Computed values

Task: estimate the r²SCAN+rVV10 result for antipolar orthorhombic (Pbca) Hf0.5Zr0.5O2 with S on 6.25% of the anion sites (stress-free, one quasi-random Hf16Zr16O60S4 cell).
Answer: effective coordination number of sulfur 3.6 and average length of bonds to S 2.514 angstrom